Simulation summary

Task: estimate the HSE result for Geᵢ in elemental silicon-I (q = +1, S = 1/2, approximately C_3v symmetry) (remark: this charge is never the stable one; probably depends on the cell's size).
Answer: net spin on all the Ge atoms 0.19 electrons and net spin on all the Si atoms 0.81 electrons

Task: estimate the PBEsol on HSE06 geometries result for a P(Ge)-V(Si) pair in zinc-blende SiGe (ordered alloy phase, net charge 0, electron spin 1/2, defect symmetry ≈ Cs).
Answer: net spin on all the Ge atoms 0.62 electrons, net spin on all the P atoms 0.01 electrons and net spin on all the Si atoms 0.37 electrons

Task: estimate the PBEsol on HSE06 geometries result for Ge on Si's site in beta-Si3N4 (P63/m) (charge -1, spin 1/2, about Cs symmetry) (remark: this charge is never the stable one).
Answer: net spin on all the Ge atoms 0.30 electrons, net spin on all the N atoms 0.49 electrons and net spin on all the Si atoms 0.20 electrons

Q: What does r2SCAN on HSE06 geometries give for V(Ge) in alpha-quartz germanium oxide (charge state -1, total spin 1/2, approximate point group C1) (remark: this charge is never the stable one)?
A: The net spin on all the Ge atoms is -0.01 electrons and the net spin on all the O atoms is 1.01 electrons.